Computed values

## HfZrTi2S8 (space group P3m1), (0001) biaxial strain, ε = +3%
PET-MAD-S 1.6+D3(BJ) (machine-learned potential) results
volume per atom: 21.8 Å³ per atom

## Ta4NbVC2N4 (space group P3m1)
PBE results
volume per atom: 10.8 Å³ per atom